| formula | symmetry | case | theory | work function [eV] |
|---|---|---|---|---|
| titanium niobium silicide TiNbSi4 | Amm2 | (010) slab, 7.0 Å film | GGA-PBE | 4.72 |